Formula; Space group; measured; Functional; Result
MgRu3Sb3; Ia-3d; -; r2SCAN+rVV10; net spin moment 0.00 Bohr magnetons per atom
O5Ti2V; Cc, No. 9; -; r2SCAN+U; "elastic shear modulus 84 GPa; elastic modulus (E) 218 GPa"
Fe9N2Pd3; P-3m1, No. 164; -; DFT-r2SCAN; "maximum local magnetic moment 2.82 μB; μ_0M_s 1.86 T; absolute spin polarisation at the Fermi level 60 %; energy change from FM to the most stable non-FM ordering 95 meV per magnetic atom"
wurtzite ZnO; P63mc; "ZnO (P63mc): saturation moment per atom 0.0045 μB (298 K, defect-induced, 480 nm sputtered oxygen-tuned film; thicker films diamagnetic, SQUID magnetometry)"; DFT-r2SCAN; net spin moment 0.00 Bohr magnetons per atom